First-principles data

| Crystal | Symmetry | System | Theory | Remark | Result | experiment |
|---|---|---|---|---|---|---|
| 2H-tungsten(IV) selenide | P6₃/mmc | - | HSE06+D3 | - | cell parameter a 3.266 Å; lattice parameter c 13.13 Å; density ρ 9.359 g/cm3; ⟨dNN⟩ 2.514 Å; minimum first-shell distance around W 2.514 Å; longest W bond length in the first coordination shell 2.514 Å | a = 3.28, c = 12.98 Å (hexagonal), density = 9.2 g/cm³ |
| TiAg₂BaF₈ | P2/m | at p = 2 GPa | r²SCAN | - | cell parameter a 4.453 Å; lattice parameter b 7.591 Å; lattice parameter c 5.365 Å; density ρ 5.128 g/cm3; ⟨dNN⟩ 2.092 Å; minimum first-shell distance around Ba 2.609 Å | - |
| Al₃In₃As₂Sb₄ | P3m1 | - | r²SCAN | - | cell parameter a 4.389 Å; lattice parameter c 21.58 Å; density ρ 4.899 g/cm3; ⟨dNN⟩ 2.644 Å | - |
| Bi2InO4F | C2/m | - | r²SCAN | - | cell parameter a 10.64 Å; lattice parameter b 3.423 Å; lattice parameter c 6.812 Å; density ρ 9.084 g/cm3; ⟨dNN⟩ 2.268 Å; interaxial angle β in the conventional cell 114.9 deg | - |
| Hf₂Mg₂AsP₃ | Pm | at p = 6 GPa | r²SCAN | - | cell parameter a 6.403 Å; lattice parameter b 3.691 Å; lattice parameter c 6.484 Å; density ρ 6.578 g/cm3; ⟨dNN⟩ 2.600 Å; minimum first-shell distance around Mg 2.599 Å | - |
| Al₂InSc₂N₅ | C2/m | - | r²SCAN | - | cell parameter a 10.15 Å; lattice parameter b 3.107 Å; lattice parameter c 7.624 Å; density ρ 5.223 g/cm3; ⟨dNN⟩ 2.095 Å; interaxial angle β in the conventional cell 119.6 deg | - |
| w-boron nitride | - | - | r²SCAN | - | cell parameter a 2.546 Å; lattice parameter c 4.212 Å; density ρ 3.485 g/cm3; ⟨dNN⟩ 1.562 Å; mean interatomic distance between boron and its 4 nearest neighbouring atoms 1.566 Å | a = 2.553, c = 4.228 Å (wurtzite, XRD), density = 3.48 g/cm³ (wurtzite, 300 K) |
| MgNaBN₂ | I4̄m2 | -2.25% uniaxial deformation along [001] | r²SCAN | - | cell parameter a 4.114 Å; lattice parameter c 8.652 Å; density ρ 1.954 g/cm3; ⟨dNN⟩ 1.689 Å; minimum first-shell distance around B 1.338 Å; longest B bond length in the first coordination shell 1.338 Å | - |
| Mg2Zn2S3Te | R3m | +0.75% biaxial strain in the (0001) plane | HSE | - | cell parameter a 4.064 Å; lattice parameter c 40.03 Å; density ρ 3.507 g/cm3; ⟨dNN⟩ 2.428 Å; minimum first-shell distance around Zn 2.345 Å; longest Zn bond length in the first coordination shell 2.446 Å | - |
| InK₃Cl₆ | R3̄ | - | HSE | - | cell parameter a 7.775 Å; lattice parameter c 18.14 Å; density ρ 2.333 g/cm3; ⟨dNN⟩ 2.717 Å; mean interatomic distance between potassium and its 6 nearest neighbouring atoms 3.193 Å | - |
| Ni₇Ge | Fm3̄m | - | r²SCAN | - | cell parameter a 7.020 Å; density ρ 9.284 g/cm3; ⟨dNN⟩ 2.482 Å; minimum first-shell distance around Ge 2.482 Å; longest Ge bond length in the first coordination shell 2.482 Å | - |
| VPtGe | P21/m | +4.5% biaxial strain in the (100) plane | r²SCAN | - | cell parameter a 3.805 Å; lattice parameter b 3.575 Å; lattice parameter c 6.736 Å; density ρ 11.76 g/cm3; ⟨dNN⟩ 2.582 Å; minimum first-shell distance around V 2.602 Å | - |
| BiInSb₂O₆ | Pc | - | r²SCAN | doubtful: two programs disagree under PBEsol | cell parameter a 5.488 Å | - |
| tetragonal hafnium(IV) oxide | - | - | r²SCAN | - | cell parameter a 3.561 Å; lattice parameter c 5.173 Å; density ρ 10.65 g/cm3; ⟨dNN⟩ 2.051 Å; minimum first-shell distance around Hf 2.051 Å; longest Hf bond length in the first coordination shell 2.373 Å | HfO2 (tetragonal, P42/nmc): density = 10 g/cm³ (high-temperature form) |
| WSc₆O₁₂ | R3̄ | - | HSE | - | cell parameter a 9.235 Å; lattice parameter c 8.716 Å; density ρ 4.996 g/cm3; ⟨dNN⟩ 1.989 Å; mean interatomic distance between scandium and its 6 nearest neighbouring atoms 2.125 Å | a = 9.21, c = 8.73 Å |
| Cu3AsSe4 | I-42m | - | r²SCAN | - | cell parameter a 5.566 Å; lattice parameter c 11.06 Å; density ρ 5.638 g/cm3; ⟨dNN⟩ 2.393 Å; minimum first-shell distance around Se 2.380 Å; longest Se bond length in the first coordination shell 2.456 Å | a = 5.57, c = 10.957 Å (tetragonal, sphalerite-like), density = 5.61 g/cm³ |